trigonal As2 K1 Tl1 Zn2 (space group P3̄m1), lattice fixed to that of KTlZn₂P₂ by vdW-DF-cx => hole mass (harmonic mean over directions) 0.255 m_e